Simulation summary

Calculations on BeMgTe2 (Pna2_1, #33) with hybrid DFT (HSE06) yield a computed band gap of 3.3 eV.
Calculations on Mg2ZnN2 (I4/mmm) with AFQMC on cohesion (with the RPA's size correction) yield a cohesive energy by AFQMC of 3.402 eV per atom and a share of the cohesive energy that comes from correlation of 53 %.
Calculations on Zn2Ca (P6_3/mmc, #194) with DFT (r2SCAN) yield a net magnetic moment of 0.0 μB/atom.
With r2SCAN+U, we obtain for Li2NiF4 (P4122) (remark: the magnetic order is undecided) a net magnetic moment of 0.3 μB/atom.
With r2SCAN+rVV10, we obtain for the SiTeS(20-1) surface (C2/m, #12) a surface energy of 0.1 J/m2.
With vdW-DF3-opt2, we obtain for HfSe5 (Cmcm, #63) a net magnetic moment of 0.0 μB/atom.
With r2SCAN+U+rVV10, we obtain for Fe9O10 (P-1, #2) a largest atomic moment of 3.94 μB, a magnetisation of 0.00 T and a lead of parallel spins over the best other order of -51 meV per magnetic atom. Measurements on Fe0.9O (alloy, Fm-3m) find a saturation magnetisation of 0.251 T (298 K, anomalous ferromagnetic-like off-stoichiometric sputtered film, antiferromagnetic in bulk, SQUID magnetometry).
Calculations on the SbAs3Te6(10-3) surface (P2_1/m, #11) with r2SCAN+rVV10 yield a surface energy of 0.2 J/m2.